Calculated properties

Formula; Symmetry; Case; Functional; Remark; Result
wurtzite AlN; P63mc; B on Al's site next to a vacancy of Al, charge -3, atom: B with 4 N at 1.50 to 1.76 Å, part of the defect; HSE06 ΔSCF on r2SCAN geometries; such values missed their lab check, which had only other elements; ΔEB(B 1s) relative to B_Al (q = 0) -1.76 eV
pristine Pd(110); -; recoil ejection of Pd from the surface, kick along the outward normal to the Pd atom, which has 7 Pd-Pd bonds to the surface and is outermost, 0.86 nm² cell at 0 K, one trajectory after a recoil of 5.061 eV; r2SCAN molecular dynamics; -; "potential energy change at 196.98 fs 4.46 eV; potential energy change at 250.98 fs 4.51 eV"
initially bare amorphous InGaZnO4, after adsorbing 6.0 HCl per nm²; -; removal of one surface atom as InCl3(g), 1.16 nm² cell; r2SCAN+rVV10; "not checked against measurements; a rebuilt layer, which a real surface needn't reach; an upper bound; one patch of a glass that a learned potential made"; ΔE_rem (minimum over sites found, any ligands supplied by the surface) 3.97 eV
an isolated pair of neutral He and Bi atoms; -; lowest electronic state found, relative to the separate atoms; scalar-relativistic ωB97M-V; "not checked against measurements; lacks spin-orbit coupling, which matters here"; "interatomic potential at 2 Å 1.545 eV; interatomic potential at 2.2 Å 0.873 eV; interatomic potential at 2.4 Å 0.492 eV; interatomic potential at 2.6 Å 0.276 eV; interatomic potential at 2.8 Å 0.155 eV; interatomic potential at 3 Å 0.086 eV"
180° wall with an (110) wall plane in the polar o-phase (Pca2_1) of HfO2; -; with the tetragonal pattern kept and the polar layers in register; HSE06 on r2SCAN+rVV10 geometries; not checked against measurements; "calculated energy band gap (of a single domain, on the supercell's k-mesh) 6.13 eV; calculated energy band gap (with the walls, on the supercell's k-mesh) 6.08 eV; valence band edge relative to the single-domain value 0.07 eV; CBM relative to the single-domain CBM 0.02 eV"
the gas-phase dissociative ionization e⁻ + InH2Cl → InHCl + H⁺ + 2 e⁻; -; -; CCSD(T)//ωB97X-D3(BJ); not checked against measurements; thermodynamic threshold (T = 0 K) 16.54 eV
added Ga atom in a-Al2O3; -; Fermi level at mid-gap; r2SCAN+rVV10 on r2SCAN geometries; "not checked against measurements; a learned potential made the glass"; most stable charge state 1 e
reaction Co(CH3CH(CH3)NCHCHNC(CH3)CH3)(iPr-dad)* → Co(iPr-dad)* + CH3CH(CH3)NCHCHNC(CH3)CH3* on Al/Co-terminated CoAl(110); -; iPr-dad: 1,4-diisopropyl-1,4-diazabutadiene; RPBE//rev-vdW-DF2; "this method puts whole depositions too far uphill; the program warned about an electronic state"; ΔE of reaction with adsorbates at infinite separation -0.65 eV
(01-12) twin boundary in corundum Al2O3; -; -; r²SCAN; not checked against measurements; work of separation (W_sep) 3.14 J m-2
interstitial Cl in amorphous In-Ga-Zn oxide (In:Ga:Zn = 10:1:1); -; at a site where it rests at charge -1 as a chloride ion, with Cl bonded to In at 2.59 Å, In at 2.82 Å, In at 2.86 Å, In at 2.91 Å, Fermi level at the conduction band minimum, against ½Cl2; HISS; "a learned potential made the glass; not checked against measurements; one site in one model"; formation energy of the defect in the -1 charge state -0.34 eV
W_Ga with added H near the a-Al2O3/a-InGa3Zn2O8 interface; -; 0.6 Å into the amorphous InGa3Zn2O8 from interface 1; TASK; "one site in one model; one charge is only metastable; the passivant doesn't stay bonded at the defect; includes a wider rearrangement of the stack; an unsure charge correction; the same calculation in HSE06 missed its lab check"; (+4/+3) charge transition level above the a-InGa3Zn2O8 VBM 4.50 eV
Cl substituting for Si at the Σ9 (221)[1-10] symmetric tilt grain boundary in fluorite CoSi2; -; 0.79 solute atoms per nm²; LAK + Landauer transport; "the same calculation in r2SCAN missed its lab check on pure metals' clean boundaries; may not be converged"; "impurity-induced excess boundary resistance (resistance × area) -0.040 fΩ m²; RA 2.02 fΩ m²; 1 − T̄ (T̄ = mean electron transmission probability) 61.9 %; Landauer–Büttiker conductance per unit area 0.3068 ×10¹⁵ S/m²"
W(110)/amorphous SiO2/W(110) with an excess of 1.8 O atoms nm⁻²; -; "Si atom (bonded to 2 O at 1.68 to 1.70 Å, 1 Si at 2.39 Å and 2 W at 2.52 to 2.74 Å; 2.0 Å into the amorphous SiO2 from the electrode's outer plane) in a stack"; r²SCAN; "one small model of the interface; the stack has a lower, rebuilt form"; "Si Bader charge (ground state) 1.68 e; core-hole-induced increase in on-site electron occupation for bands within about 1 eV of EF 0.05"
gaseous LaCl3(NCMe); -; name: (acetonitrile)trichlorolanthanum; r2SCAN-D4//ωB97X-D3(BJ); not checked against measurements; "first vertical ionization energy 9.56 eV; AIE 9.13 eV; vertical electron affinity EA_v 0.46 eV; adiabatic EA 1.45 eV; vertical detachment energy of the anion 2.91 eV"
surface reaction CH3C(O)2CHC(CH3)O_ads → CH3C(CH)O_ads + CH3C(O)O_ads over Ni(111); -; -; optB88-vdW//rev-vdW-DF2; the same calculation in rev-vdW-DF2 missed its lab check; activation energy from the adsorbed reactant 0.25 eV
gas-phase electron-impact dissociative ionization YO(OH) + e⁻ → OH⁺ + YO + 2e⁻; -; -; PBE0-D3(BJ)//ωB97X-D3(BJ); not checked against measurements; thermodynamic threshold (T = 0 K) 17.41 eV
gaseous YMe2⁻; -; singlet, anion of: dimethylyttrium; ωB97X-D3(BJ); -; "Hirshfeld charge q(Y) -0.11 e; Hirshfeld partial charge on each Me ligand -0.44 e"
initially clean W(110) after adsorption of 4.7 O atoms per nm²; -; removal of one surface atom as W(g), 0.85 nm² cell; rev-vdW-DF2//r2SCAN+rVV10; "not checked against measurements; an upper bound"; ΔE_rem (minimum over sites found, any ligands supplied by the surface) 9.83 eV
SiH3* -> SiH2* + H* on δ-Ni2Si(100) with Ni termination, in the b < a < c setting; -; -; harmonic transition-state theory on rev-vdW-DF2; this method missed its lab check on barriers; "log10 of the forward rate constant in s⁻¹ at 200 °C 9.9; log10 of the forward rate constant in s⁻¹ at 300 °C 10.5; log10 of the forward rate constant in s⁻¹ at 400 °C 11.0; base-10 logarithm of the per-site reverse rate constant in s⁻¹ at 300 °C and unit coverages 12.9"
tBuCOOH adsorbed on Ru(0001), with a quarter layer of O in hcp hollows (2×2); -; coverage 0.99 per nm², intact; rev-vdW-DF2; -; shortest bond from adsorbate O to surface Ru 2.12 Å
gas-phase reaction MoF → Mo + F; -; -; a collision-limit estimate on CCSD(T)//PBE0-D3(BJ); not checked against measurements; "log₁₀ of the upper-bound high-pressure-limit rate coefficient in s⁻¹ at 200 °C -35.8; log₁₀ of the upper-bound high-pressure-limit rate coefficient in s⁻¹ at 300 °C -27.0; log₁₀ of the upper-bound high-pressure-limit rate coefficient in s⁻¹ at 400 °C -20.8"
wurtzite ZnO; P63mc, hexagonal; N_O center, charge +1, spin 1, about C1 symmetry, nucleus: O with 4 Zn at 1.96 to 1.99 Å, 3.15 Å from the atom with the most spin; HSE06; this charge is never the stable one; "¹⁷O A-tensor eigenvalue of smallest magnitude 0.55 MHz; oxygen-17 hyperfine interaction tensor eigenvalue with the middle absolute value 0.72 MHz; ¹⁷O HFC principal value Aii (greatest in magnitude) -10.1 MHz; core-polarization contribution to the ¹⁷O isotropic hyperfine coupling constant 2.89 MHz"
amorphous SiO2 surface bearing 4.1 OH groups per nm²; -; dichlorodimethylsilane adsorbed, 1.45 nm² cell; transition-state theory on ωB97M-V//r2SCAN+rVV10; "not checked against measurements; one patch of a glass that a learned potential made; the slab has a lower form"; "activation energy for molecular desorption from the Arrhenius equation at 250 °C 0.71 eV; base-10 logarithm of the rate constant for desorption of the intact molecule in s⁻¹ at 150 °C 7.8; base-10 logarithm of the rate constant for desorption of the intact molecule in s⁻¹ at 250 °C 9.4; base-10 logarithm of the rate constant for desorption of the intact molecule in s⁻¹ at 350 °C 10.5; base-10 logarithm of the rate constant for desorption of the intact molecule in s⁻¹ at 450 °C 11.3"
CoSi(110) (B20 phase) with a clean, flat Si-terminated surface; -; cut with its top layer 0.58 Å above the next (Co/Si) layer, primitive surface cell; PBEsol + Boltzmann transport; "the same calculation in r2SCAN missed its lab check on pure metals; leaves out conduction by topological surface states"; "diffuse scattering fraction 1 - p (0 for specular scattering) 0.151; one surface's contribution to (ρ − ρ0)d in a thick film, averaged over all current directions 28.35 μΩ cm nm; thickness-normalised excess resistivity Δρ·d for one surface of a thick film, current in the [001] direction 33.24 μΩ cm nm; thickness-normalised excess resistivity Δρ·d for one surface of a thick film, current in the [1-10] direction 23.51 μΩ cm nm; pre-relaxation diffuseness 1 - p of electron scattering (0 if perfectly specular) 0.151; slope of film resistivity versus inverse thickness per surface, thick-film limit, if surface scattering were fully diffuse 187.44 μΩ cm nm"